With HSE06 on r2SCAN geometries, we obtain for an O atom (bonded to 1 In and 2 Ga at 1.89 to 2.09 Å) in amorphous In-Ga oxide (In:Ga = 1:2) (defect-free, quenched sample 5) (remark: such values missed their lab check; a learned potential made the glass) a quadrupole coupling C_Q of ¹⁷O of 4.71 MHz.
Calculations on a surface Al atom (bonded to 9 Al, and to O and N of the adsorbate; 0.2 Å above the adsorbate-free surface's top heavy atom) beside intact adsorbed NO on clean (111) surface of aluminum (coverage 0.91 per nm²) with r2SCAN ΔSCF on r2SCAN+rVV10 geometries (remark: its lab check passed, but had no case like this; at best metastable, as a reacted form is lower) yield a core-level Al 2p3/2 binding energy (from the Fermi level, calibrated to one measured line) of 72.91 eV, a core-level Al 2p3/2 binding-energy shift (relative to the substrate's own line) of 0.26 eV, an initial-state part of the Al 2p3/2 shift (relative to the substrate's own line) of -0.02 eV and a final-state (screening) part of the Al 2p3/2 shift (relative to the substrate's own line) of 0.28 eV.
With rev-vdW-DF2, we obtain for Hf(NH2)(HF)F2 adsorbed on Hf/N-terminated HfN(100) (remark: some starts fell apart, so it may be short-lived) a Hf-N bond length within the adsorbate of 2.16 Å and a N-H bond length within the adsorbate of 1.03 Å.
With r²SCAN, we obtain for Mo on the Ni site at the Σ3 (111)[1-10] symmetric tilt grain boundary of CsCl-type NiAl (3.52 solute atoms per nm²) a shortest Mo-Al distance of 2.52 Å, a shortest Mo-Ni distance of 2.70 Å, a Bader charge of the Mo solute of -1.93 e and an expansion normal to the boundary, relative to the clean one of 0.13 Å.